Computed values

With MEAM (force field), we obtain for Co₈Pt (I4/mmm, No. 139) (-0.5% uniaxial strain parallel to [110]) an energy relative to the unstrained cell of 0.154 meV/atom and a uniaxial stress, positive in tension of -0.840 GPa.

With r2SCAN, we obtain for Sn₂Sb₂Te₃S₂ (Cm, No. 8) (-3% (100) biaxial strain) (remark: doubtful) an energy relative to the unstrained cell of 13.79 meV/atom.

With r2SCAN, we obtain for SrMn₂N₃ (Cmcm, No. 63) (-2.25% (010) biaxial strain) (remark: doubtful) an energy relative to the unstrained cell of 3.707 meV/atom.

Calculations on In₂SbAs (P4̄m2, No. 115) (-1% uniaxial strain parallel to [110]) with SevenNet-l3i5+D3(BJ) (machine-learned potential) yield an energy relative to the unstrained cell of 0.311 meV/atom and a uniaxial stress, positive in tension of -0.309 GPa.

With PET-OMat-S (machine-learned potential), we obtain for EuPd₅ (P6/mmm, No. 191) (+0.5% (0001) biaxial strain) an energy relative to the unstrained cell of 0.530 meV/atom and a mean in-plane stress, positive in tension of 0.890 GPa.

With PET-OMAD-S+D3(BJ) (machine-learned potential), we obtain for RuAl₂ (I4/mmm, No. 139) (-1% uniaxial strain parallel to [110]) an energy relative to the unstrained cell of 1.118 meV/atom and a uniaxial stress, positive in tension of -2.822 GPa.

Calculations on orthorhombic silver aluminium oxide (+1% uniaxial strain parallel to [010]) with PET-MAD-S 1.6+D3(BJ) (machine-learned potential) yield an energy relative to the unstrained cell of 0.414 meV/atom and a uniaxial stress, positive in tension of 1.035 GPa.

Calculations on In₂Ga₅PSb₆ (R3m, No. 160) (+3.6% strain along the [0001] axis, no transverse cell relaxation) with N12 yield an energy relative to the unstrained cell of 10.91 meV/atom and a uniaxial stress, positive in tension of 3.370 GPa.

Calculations on SnSi₇C₂ (Cm, No. 8) (-1.6% (001) biaxial strain) with MACE-MPA-0 (machine-learned potential) yield an energy relative to the unstrained cell of 3.697 meV/atom and a mean in-plane stress, positive in tension of -2.162 GPa.

Calculations on Ba₃SrGe₂O₈ (Amm2, No. 38) (shear strain of +1.5% between the [100] and [010] directions) with BEEF-vdW yield an energy relative to the unstrained cell of 0.515 meV/atom and a shear stress of 0.735 GPa.

Calculations on WMo₃S₄Te₄ (P6̄m2, No. 187) (shear strain of +0.75% between the [112̄0] and [11̄00] directions) with rev-vdW-DF2 yield an energy relative to the unstrained cell of 0.004 meV/atom and a shear stress of 0.207 GPa.

With PET-OMat-S (machine-learned potential), we obtain for FeCo₃B₄ (Pm, No. 6) (-2.25% uniaxial strain parallel to [010]) an energy relative to the unstrained cell of 3.531 meV/atom and a uniaxial stress, positive in tension of -6.331 GPa.

Calculations on FeCo₂Ni (I4̄m2, No. 119) (-1.6% (001) biaxial strain) with MEAM (force field) yield an energy relative to the unstrained cell of 5.224 meV/atom and a mean in-plane stress, positive in tension of -4.784 GPa.

With SevenNet-0 (machine-learned potential), we obtain for Pb7S3SeTe3 (R3m) (-3% biaxial strain in the (10-10) plane) an energy relative to the unstrained cell of 10.09 meV/atom and a mean in-plane stress, positive in tension of -1.778 GPa.

Calculations on nickel monogermanide (C2/m, No. 12) (+1.5% biaxial strain parallel to (001), zero out-of-plane strain) with MACE-MPA-0 (machine-learned potential) yield an energy relative to the unstrained cell of 5.390 meV/atom and a mean in-plane stress, positive in tension of 4.046 GPa.

Calculations on antimony tritelluride (P3̄m1, No. 164) (+1% uniaxial strain parallel to [11̄00]) with CHGNet 0.3.0+D3(BJ) (machine-learned potential) yield an energy relative to the unstrained cell of 0.072 meV/atom and a uniaxial stress, positive in tension of 0.089 GPa.

With PET-MAD-S 1.6 (machine-learned potential), we obtain for AuAg₈ (I4/mmm, No. 139) (+0.5% (001) biaxial strain) an energy relative to the unstrained cell of 0.229 meV/atom and a mean in-plane stress, positive in tension of 0.411 GPa.

With PBEsol, we obtain for barium metaniobate (Pmma, No. 51) (+2.4% biaxial strain parallel to (001), zero out-of-plane strain) an energy relative to the unstrained cell of 17.01 meV/atom and a mean in-plane stress, positive in tension of 7.883 GPa.

With PET-OMAD-S (machine-learned potential), we obtain for IrRu5 (Cmmm) (-1% biaxial strain in the (001) plane) an energy relative to the unstrained cell of 5.377 meV/atom and a mean in-plane stress, positive in tension of -6.505 GPa.

With PET-OMat-S (machine-learned potential), we obtain for KErO2 (R-3m) (+1.6% uniaxial strain along [0001], other dimensions held) an energy relative to the unstrained cell of 1.760 meV/atom and a uniaxial stress, positive in tension of 2.176 GPa.

Calculations on 2H-BaNiO3 (P63/mmc) (+2% biaxial strain in the (0001) plane) with r2SCAN (remark: doubtful: two programs disagree under PBEsol) yield an energy relative to the unstrained cell of 6.332 meV/atom.

With CHGNet 0.3.0 (machine-learned potential), we obtain for TeO2 (Ima2) (+4.5% shear strain between [001] and [100]) an energy relative to the unstrained cell of -0.401 meV/atom and a shear stress of -0.082 GPa.

With SevenNet-0 (machine-learned potential), we obtain for isoferroplatinum (FePt₃) (-1.6% (001) biaxial strain) (remark: not the ground state) an energy relative to the unstrained cell of 4.507 meV/atom and a mean in-plane stress, positive in tension of -3.256 GPa.

Calculations on moissanite-6H (carborundum) (shear strain of +1.8% between the [112̄0] and [11̄00] directions) with PET-OMAD-S (machine-learned potential) yield an energy relative to the unstrained cell of 1.830 meV/atom and a shear stress of 3.170 GPa.